crystal; space group; method; result
sodium cobalt sulfide Na6CoS4; P63mc, #186; DFT-r2SCAN; "electron density-of-states effective mass 3.7 m0; NC (300 K) 1.8e+20 cm⁻³; ΔE to next CB (same spin) 0.00 eV; effective mass (holes) 11 m0; effective hole mass for density of states calculations 8.2 m0; NV (300 K) 5.9e+20 cm⁻³"
SnTiCa2Si2O10; P-1, #2; DFT-r2SCAN; "electron density-of-states effective mass 12 m0; NC (300 K) 1e+21 cm⁻³; energy separation between the two lowest conduction bands 0.29 eV; effective mass (holes) 4.7 m0; effective hole mass for density of states calculations 7.3 m0; NV (300 K) 5e+20 cm⁻³"
C12H6N2S3; P-1, #2; r²SCAN+rVV10; "electron density-of-states effective mass 6.8 m0; NC (300 K) 4.5e+20 cm⁻³; energy separation between the two lowest conduction bands 0.32 eV; effective mass (holes) 3.7 m0; effective hole mass for density of states calculations 5.5 m0; NV (300 K) 3.2e+20 cm⁻³"
C12H17NO2S4; P-1; r²SCAN+rVV10; "electron density-of-states effective mass 4.3 m0; NC (300 K) 2.3e+20 cm⁻³; energy separation between the two lowest conduction bands 0.00 eV; effective mass (holes) 7.5 m0; effective hole mass for density of states calculations 7.1 m0; NV (300 K) 4.8e+20 cm⁻³"
francium tin arsenide FrSnAs; P63mc, #186; r²SCAN+rVV10; "electron density-of-states effective mass 0.24 m0; NC (300 K) 3e+18 cm⁻³; energy separation between the two lowest conduction bands 0.49 eV; effective mass (holes) 0.26 m0; effective hole mass for density of states calculations 0.90 m0; NV (300 K) 2.1e+19 cm⁻³"
C9H12N2O4; P21; r²SCAN+rVV10; "electron density-of-states effective mass 7.7 m0; NC (300 K) 5.3e+20 cm⁻³; energy separation between the two lowest conduction bands 0.00 eV; effective mass (holes) 14 m0; effective hole mass for density of states calculations 14 m0; NV (300 K) 1.3e+21 cm⁻³"
sodium nickel oxide Na2Ni5O10; P-1, #2; r²SCAN+U; "electron density-of-states effective mass 8.3 m0; NC (300 K) 6e+20 cm⁻³; ΔE to next CB (same spin) 0.00 eV; effective mass (holes) 15 m0; effective hole mass for density of states calculations 14 m0; NV (300 K) 1.3e+21 cm⁻³"
C16H16O5; P21, #4; r²SCAN+rVV10; "electron density-of-states effective mass 8.6 m0; NC (300 K) 6.3e+20 cm⁻³; energy separation between the two lowest conduction bands 0.00 eV; effective mass (holes) 13 m0; effective hole mass for density of states calculations 7.9 m0; NV (300 K) 5.6e+20 cm⁻³"
Ag2Rh2TiS6; C2/m; DFT-r2SCAN; "electron density-of-states effective mass 2.1 m0; NC (300 K) 7.5e+19 cm⁻³; energy separation between the two lowest conduction bands 0.27 eV; effective mass (holes) 0.95 m0; effective hole mass for density of states calculations 1.8 m0; NV (300 K) 5.9e+19 cm⁻³"
indium iridium oxide InIr2O6; P21/m, #11; DFT-r2SCAN; "electron density-of-states effective mass 6.5 m0; NC (300 K) 4.1e+20 cm⁻³; ΔE to next CB (same spin) 0.00 eV; effective mass (holes) 3.2 m0; effective hole mass for density of states calculations 3.8 m0; NV (300 K) 1.9e+20 cm⁻³"
C11H14N2O6S; P21, #4; r²SCAN+rVV10; "electron density-of-states effective mass 2.8 m0; NC (300 K) 1.1e+20 cm⁻³; energy separation between the two lowest conduction bands 0.21 eV; effective mass (holes) 12 m0; effective hole mass for density of states calculations 14 m0; NV (300 K) 1.3e+21 cm⁻³"
InTlAt2; R-3m, #166; r²SCAN+rVV10; "electron density-of-states effective mass 0.55 m0; NC (300 K) 1e+19 cm⁻³; energy separation between the two lowest conduction bands 1.44 eV; effective mass (holes) 0.28 m0; effective hole mass for density of states calculations 0.61 m0; NV (300 K) 1.2e+19 cm⁻³"